Li₂BiO₂(IO₃) (Pnnm); r²SCAN; cell volume per atom 14.0 Å^3/atom
CrThN₂ (chromium thorium nitride) (P4/mmm); r²SCAN; maximum atomic magnetic moment μ_max 2.08 μ_B; μ0M 0.00 T; modulus of the electron spin polarization P(EF) 0.00 %; lowest energy among non-FM spin configurations, referenced to FM -219.9 meV per magnetic atom
BaCu4N2 (P-1); r²SCAN; enthalpy of formation -0.23 eV atom⁻¹
Ba-Ti-Ga compound BaTi₃Ga₅ (C2/m); r²SCAN; maximum atomic magnetic moment μ_max 0.79 μ_B; μ0M 0.00 T; modulus of the electron spin polarization P(EF) 0.00 %; lowest energy among non-FM spin configurations, referenced to FM -22 meV per magnetic atom